First-principles data

optB88-vdW predicts that CH2F2/C54-TiSi2(001), clean surface (molecular adsorption, coverage 0.64 nm⁻²) (remark: the thin slab distorts; the surface is metastable, as it has a lower form) has a shortest adsorbate–surface F–Ti distance of 2.26 Å.